Compound  Space group  Case  Functional  Remark  Result
pristine (001) facet of C54-type TiSi$_2$  -  surface Ti atom (bonded to 7 Si, and to N and Ti of the adsorbate; 0.2 Å above the adsorbate-free surface's top heavy atom) beside reacted Ti(NEtMe)4 (split into C9H24N3Ti (on Si and Ti) and C3H8N (on Ti)), adsorbed at an areal density of 0.64/nm²  r²SCAN ΔSCF on r²SCAN+rVV10 geometries  its lab check passed, but had no case like this; the thin slab distorts; the surface is metastable, as it has a lower form; other products may be lower  core-level Ti 2p3/2 binding-energy shift (relative to the substrate's own line) 0.86 eV; initial-state part of the Ti 2p3/2 shift (relative to the substrate's own line) 1.07 eV; final-state (screening) part of the Ti 2p3/2 shift (relative to the substrate's own line) -0.21 eV
amorphous In-Zn-O with In:Zn = 1:5  -  60 Zn atoms, quenched structure 6, no defects  HSE06 on r²SCAN geometries  such values missed their lab check; a learned potential made the glass  mean size of the quadrupole coupling C_Q of ⁶⁷Zn (over all) 21.3 MHz; mean size of the quadrupole coupling C_Q of ⁶⁷Zn (over the 5 bonded to 3 O) 51.4 MHz; mean size of the quadrupole coupling C_Q of ⁶⁷Zn (over the 50 bonded to 4 O) 19.0 MHz; mean size of the quadrupole coupling C_Q of ⁶⁷Zn (over the 5 bonded to 5 O) 13.8 MHz
one Si atom on free-standing graphene with a divacancy  -  -  r²SCAN+rVV10  r2SCAN+rVV10 missed the one such barrier measured  energy relative to an adatom on the pristine sheet (at the transition state for passing through) -2.02 eV
hydroxylated monoclinic HfO2(-111), with 2.3 terminal OH, 2.3 bridging OH and 2.3 H2O per nm²  -  surface Hf atom (bonded to 6 O, and to F of the adsorbate; 2.4 Å below the adsorbate-free surface's top heavy atom) beside reacted HF (split into F (on Hf) and H (on O)), coverage 0.76 per nm²  r²SCAN+rVV10  other products may be lower  shortest bond length Hf-O 2.05 Å; longest bond length Hf-O 2.20 Å; bond length Hf-F (to the adsorbate) 2.09 Å
amorphous 2:1:1 indium-gallium-zinc oxide  -  In atom (neighbours O at 2.08, 2.13, 2.32, 2.37 and 2.49 Å; H at 1.77 Å; nearest metal In at 3.27 Å; 1.77 Å from the defect) at an O vacancy with one H 2.6 Å away (charge -1; as H on metal; the missing O was bonded to 3 In; the metals nearest to the vacant site are In at 1.7 Å, In at 1.8 Å, In at 2.3 Å, In at 3.1 Å and Ga at 3.4 Å)  LAK ΔSCF on r²SCAN geometries  not checked against measurements; a learned potential made the glass; it may ionize in a larger cell; metals trap two of the electrons, and in HSE06 such forms are almost never as stable as charge +1; without the cell's charged background, about 0.2 eV higher per unit of positive charge  core-level In 3d binding-energy shift (relative to its element's mean in the defect-free film) -0.15 eV
the first transition state in the aqueous cleavage of the Ta-O bond of TaO(OH)2-OTaO(OH)2 (a cluster model of Ta2O5) by HF  -  6 further explicit waters, etchant at 1 mol/L, a path on which the metal first binds the new group; at this point: Ta-F forms and 2 H transfers  B3LYP-D4/C-PCM  -  Ta-O distance (bond to the leaving group) 1.972 Å; magnitude of the imaginary frequency 71 cm-1; Ta-F distance (forming bond) 2.744 Å; angle between the forming bond and the bond to the leaving group 76 degrees
amorphous In-Ga-O with In:Ga = 1:2  -  O atom (bonded to 3 In and 1 Ga; 3.05 Å from the defect) at an O vacancy holding one H (charge -1; as H on metal; the missing O was bonded to 2 In and 1 Ga; nearest metals In at 1.9 Å, In at 1.9 Å, Ga at 1.9 Å, In at 3.3 Å and Ga at 3.5 Å)  LAK on r²SCAN geometries  such values missed their lab check; a learned potential made the glass; metals trap two of the electrons, and in HSE06 such forms are almost never as stable as charge +1  quadrupole coupling C_Q of ¹⁷O 2.50 MHz
amorphous indium silicon oxide (In:Si = 14:1 in atomic ratio) with interstitial hydrogen  -  mean over samples  HSE06 (relaxed in HSE06)  a learned potential made the glass; not checked against measurements; the RPA puts such levels lower in energy; some of its traps are shallow in r2SCAN, and may ionise in a larger cell  transition level below conduction band (+1/-1, between each charge's most stable site) -0.96 eV
amorphous In-Ga oxide (In:Ga = 1:1)  -  O atom (bonded to 3 In and 1 Ga; 2.42 Å from the defect) at an O vacancy (charge 0; the missing O was bonded to 1 In and 2 Ga; nearest metals In at 1.5 Å, Ga at 1.8 Å, Ga at 2.5 Å, Ga at 3.0 Å and Ga at 3.6 Å)  LAK on r²SCAN geometries  such values missed their lab check; a learned potential made the glass  quadrupole coupling C_Q of ¹⁷O 1.78 MHz
amorphous In-Ga oxide (In:Ga = 1:5)  -  mean spectrum of 64 random O atoms, defect-free, 1 eV broadening, energy scale calibrated to ZnO's measured peak  r²SCAN with half a core hole  such values missed their lab check; a learned potential made the glass  onset of the O K-edge absorption (where the cross-section reaches 0.25 Mb) 532.68 eV; centroid of the O K-edge absorption (over 528 to 548 eV) 539.28 eV; peak energy of the O K-edge absorption (1st of 2 peaks) 535.1 eV; peak energy of the O K-edge absorption (2nd of 2 peaks) 539.2 eV
HZO (HfZrO$_4$)  #7  La-Ti pair (La$_\text{Zr}$–Ti$_\text{Hf}$), polar orthorhombic phase, Hf and Zr in alternate (001) planes, charge 0, spin 1/2, about C1 symmetry, nucleus: Zr with 7 O at 2.03 to 2.29 Å, 2.17 Å from the atom with the most spin  HSE06 hybrid DFT  a lower, rearranged state exists; the isotropic part is numerically unsure by about 3 MHz; the isotropic part lacks core polarization  principal ⁹¹Zr hyperfine value (smallest in size) 12.2 MHz; principal ⁹¹Zr hyperfine value (middle in size) 13.6 MHz; principal ⁹¹Zr hyperfine value (largest in size) 13.9 MHz
the reaction Al(CH3)3F* → Al(CH3)3* + F* on Pt(111)  -  -  r²SCAN+rVV10//rev-vdW-DF2  this method puts whole depositions too far uphill; a bond is so stretched that an adsorbate may be little more than its pieces  reaction energy (each species adsorbed separately) 1.82 eV
reaction Cu(iPr-amd)* → Cu* + iPr-amd* on Al-terminated θ-CuAl2(001) precovered with 2.7 CH3CH(CH2)CH3 per nm²  -  1.83 nm² cell, iPr-amd: N,N'-diisopropylacetamidinate  harmonic transition-state theory on RPBE//rev-vdW-DF2  the surface itself rearranges; counts from the reactant's rearranged layer; the search may have missed a lower arrangement of the layer; may be too fast, as any rise to the separated fragments isn't counted  log10 of the reaction probability per collision from the gas (300 °C, if the layer doesn't block it) -2.1
a-SiO$_2$ surface at a coverage of 4.1 OH/nm²  -  band of the O-H stretch of hydrogen-bonded OH bonded to Si (the higher in wavenumber of 2 such; one mode per cell) at the reacting site before the step O-H* + O-Hf(OH)3* → (O)2Hf(OH)2* + H2O (earlier: HfCl4 binds at O-H and loses Cl as HCl, then H2O replaces the grafted group's Cl with OH, releasing HCl (three times)), simulation cell of 1.5 nm²  rev-vdW-DF2  not checked against measurements; one small patch, and a learned potential made the glass  infrared intensity (per cell, field normal to the surface) 34 km/mol
amorphous 3:1:1 indium-gallium-zinc oxide  -  O atom (bonded to 4 In; 3.17 Å from the defect) at an O vacancy (charge +2; the missing O was bonded to 2 In and 1 Ga; nearest metals Ga at 2.1 Å, In at 2.2 Å, In at 2.3 Å, In at 3.2 Å and Zn at 3.3 Å)  r2SCAN meta-GGA  such values missed their lab check; a learned potential made the glass; includes a lasting rearrangement of the glass  quadrupole coupling C_Q of ¹⁷O 1.51 MHz; field-gradient asymmetry η 0.80
amorphous Ga-Zn-O with Ga:Zn = 2:1  -  Ga atom (with a share of the trapped electrons; neighbours O at 1.85, 1.93 and 2.05 Å; nearest metal Zn at 2.54 Å; 1.77 Å from the defect) at an O vacancy holding one H (charge -1; as H on metal; the missing O was bonded to 2 Ga and 2 Zn; nearest metals Ga at 1.8 Å, Zn at 2.1 Å, Zn at 2.1 Å, Ga at 2.4 Å and Ga at 3.3 Å)  LAK on r²SCAN geometries  such values missed their lab check; a learned potential made the glass; metals trap two of the electrons; includes a lasting rearrangement of the glass  quadrupole coupling C_Q of ⁷¹Ga 29.9 MHz; field-gradient asymmetry η 0.84
hafnium monocarbide (HfC)  #225  vacancy-mediated migration of Co, occupying the Hf lattice site, associated with a missing Hf atom  RPBE on r²SCAN geometries  not checked against measurements; a lower path may be missing; activation energies built on it missed their lab check  migration barrier (in all three dimensions) 3.95 eV; top of the highest hop in which the guest moves (above the lowest guest-vacancy pair) 3.02 eV
AlH3(N(CH3)3) adsorbed on Al/Co-terminated CoAl(110) precovered with 14.3 Al per nm²  -  A = 0.91 nm²  rev-vdW-DF2  this method missed its lab check on clean surfaces; it may split as it lands  change in adsorption energy from the clean surface (positive if weaker) 1.72 eV
amorphous 3:2:1 indium-gallium-zinc oxide  -  In atom (bonded to 6 O at 2.15 to 2.36 Å), quenched structure 8, no defects  HSE06 on r²SCAN geometries  such values missed their lab check, which had only other elements; a learned potential made the glass  quadrupole coupling C_Q of ¹¹⁵In -257 MHz
rutile SnO2  P42/mnm  N on O's site, net spin 1 μB at charge +4 and 2 μB at charge +3, in a metastable form at charge +3  DD-r²SCAN  it has rearranged away from the named sites; the same atoms are lower as another defect; one charge is never the lowest (negative U); such values missed their lab check  vertical photoionization energy (electron release from charge +3) 2.23 eV; vertical emission energy if radiative (hole capture at charge +3) 1.76 eV
β-Ga$_2$O$_3$(010) with no adsorbed species  -  band of the symmetric Mo-O stretch of O bonded to Ga and Mo (mixed with the Ga-O stretch of O bonded to Ga and Mo; one mode per cell) at the reacting site after the step MoO2Cl2 → MoO2Cl* + Cl*, simulation cell of 1.4 nm²  r²SCAN+rVV10  such values missed their lab check in r2SCAN+rVV10; other bonds also changed, which the equation doesn't show; the product may have lower forms  harmonic wavenumber 872 cm-1
an O vacancy with added H near the interface of amorphous Al2O3 on monolayer WSe2  -  1.7 Å into the amorphous Al2O3 from interface 1  HSE06+D3(BJ)  one site in one model; not checked against measurements  passivation reaction energy (negative if exothermic) exchanging atoms with H2 molecules (Fermi level at mid-gap of monolayer WSe2) -0.52 eV
SiH$_2$I$_2$* scission to SiHI$_2$* + H* over Ni-terminated δ-phase Ni$_2$Si (100) (lattice axes b < a < c) carrying 2.9 preadsorbed CH$_2$CHCH$_2$ per nm²  -  A = 1.05 nm²  optB88-vdW//rev-vdW-DF2  not checked against measurements; the layer rearranges into a higher form than its reference, and a lower one may exist; it may split as it lands  reaction energy (each species adsorbed separately) -0.32 eV
ruthenium metal (Ru)  #194  interstitial O paired with Ti substituting for Ru, pair at 1.86 Å in a cell of 96 lattice sites, no bridging host atoms, 3 Ru in the first shell of O  PBEsol on rescaled r²SCAN geometries  not checked against measurements  binding energy (positive if they attract) 1.023 eV